DFT results

rev-vdW-DF2 predicts that adsorbed FNO on bare Cu(111) (coverage 1.14 per nm², reacted: split into F (on Cu) and NO (on Cu), 1 F-N bond opened) (remark: the same calculation in r2SCAN+rVV10 missed its lab check) has a reactive adsorption energy from the gas (negative if exothermic) of -1.89 eV.

scalar-relativistic LDA predicts that an isolated pair of neutral Mo and Bi atoms (lowest electronic state found, head-on collision, by centre-of-mass energy) (remark: not checked against measurements) has a distance of closest approach (at 300 eV) of 0.999 Å, a distance of closest approach (at 1000 eV) of 0.748 Å and a distance of closest approach (at 3000 eV) of 0.546 Å.

ωB97X-D3(BJ) gives gaseous Ir(SiH3)(CO)2 (name: dicarbonyl(silyl)iridium) a zero-point energy of 1.152 eV.

scalar-relativistic r²SCAN predicts that the isolated neutral F–S diatomic system (lowest electronic state found, positive if the S end is positive) has a dipole moment (0.8 Å apart) of -3.89 D, a dipole moment (0.9 Å apart) of -3.61 D, a dipole moment (1 Å apart) of -3.08 D, a dipole moment (1.1 Å apart) of -2.43 D, a dipole moment (1.2 Å apart) of -1.74 D and a dipole moment (1.3 Å apart) of -1.09 D.

r²SCAN ΔSCF on r²SCAN+rVV10 geometries predicts that a surface Ru atom (bonded to 6 Al and 4 Ru, and to 2 C of the adsorbate; 0.1 Å above the adsorbate-free surface's top heavy atom; one of 2 alike) beside intact adsorbed pyrrole on bare RuAl(110) (coverage 1.00 per nm²) (remark: its lab check passed, but had no case like this) has a core-level Ru 3d5/2 binding-energy shift (relative to the substrate's own line) of 0.26 eV, an initial-state part of the Ru 3d5/2 shift (relative to the substrate's own line) of 0.19 eV and a final-state (screening) part of the Ru 3d5/2 shift (relative to the substrate's own line) of 0.07 eV.

HSE06 (partly with r²SCAN force constants) + T-matrix and Boltzmann transport predicts that a Zn_Zr center in monoclinic ZrO2 (charge -2, no free-carrier scattering, 1e20 defects/cm³, averaged over directions) (remark: the same calculation in r2SCAN missed its lab check on dopants that give free carriers; the host's anharmonic force constants fit less well than usual) has a lattice thermal conductivity at 300 K (with only the defect's mass change) of 11.0 W/(m K).

hybrid DFT (HSE06) predicts that C on O's site next to Si on Hf's site in monoclinic HfO2 in P21/c (in its lowest form at each charge) (remark: not checked against measurements) has a relaxation volume (charge -2, Fermi level at the valence band top) of 4.8 Å³, a relaxation volume (charge -2, Fermi level at the conduction band bottom) of 4.7 Å³, a slope of the formation energy with tensile biaxial strain in the (001) plane (charge -2, Fermi level at the valence band top) of -75 meV/% and a slope of the formation energy with tensile strain under uniaxial stress along [100] (charge -2, Fermi level at the valence band top) of -172 meV/%.

PBE0-D3(BJ)/SMD//B3LYP-D4 with no outer waters gives the proton-coupled electron transfer [VOF2(H2O)3]⁺ + e⁻ + H⁺ → [VF2(OH)(H2O)3]⁺ in water (remark: the same calculation in ωB97M-V/SMD missed its lab check; the method's mean absolute error on like measurements is 0.38 V) a standard reduction potential vs SHE of 1.08 V.

HSE06 (relaxed in HSE06) gives (O2)_i in amorphous In–Ga–Zn–O (In:Ga:Zn = 1:2:1) (at a site beside a void where it rests at charge 0 as a triplet O2 molecule, with O bonded to no metal, and O bonded to no metal, Fermi level at the conduction band minimum, against O2 gas) (remark: a learned potential made the glass; not checked against measurements, and a related check on crystals missed; without dispersion; one site in one model) a formation energy (charge 0) of 0.65 eV, a formation energy (charge -1) of -0.11 eV and a formation energy (charge -2) of -0.39 eV.

r²SCAN+rVV10 gives dimethylaluminium chloride on Ge(111) terminated by one Cl per top-layer Ge atom (coverage 0.80 per nm², intact) a shortest nonbonded distance from adsorbate Al to surface Cl of 3.40 Å.

ωB97X-D3(BJ) gives gaseous CuCp(thf)⁺ (doublet, cation of: (cyclopentadienyl)(tetrahydrofuran)copper) a Hirshfeld charge on the Cu atom of 0.53 e, a Hirshfeld charge on the cyclopentadienyl ligand of 0.18 e, a Hirshfeld charge on the tetrahydrofuran ligand of 0.29 e, a Hirshfeld spin population on the Cu atom of 0.31, a Hirshfeld spin population on the cyclopentadienyl ligand of 0.66 and a Hirshfeld spin population on the tetrahydrofuran ligand of 0.02.

a collision-limit estimate on r²SCAN-D4//PBE0-D3(BJ) gives the gas-phase reaction PH2(OtBu) → PH2 + OtBu (remark: not checked against measurements) a log10 of an upper bound on the high-pressure rate constant in s⁻¹ (200 °C) of -14.2, a log10 of an upper bound on the high-pressure rate constant in s⁻¹ (300 °C) of -8.4 and a log10 of an upper bound on the high-pressure rate constant in s⁻¹ (400 °C) of -4.4.